Computed values

r2SCAN+rVV10//rev-vdW-DF2 gives AlCl3 adsorbed on Al/Cu-terminated θ-CuAl2(101) (remark: the same calculation in rev-vdW-DF2 missed its lab check) an adsorption energy E<sub>ads</sub> (negative = bound) of -1.78 eV and a formation energy (reference species: Al(s), HCl(g), H<sub>2</sub>(g)) of -4.90 eV.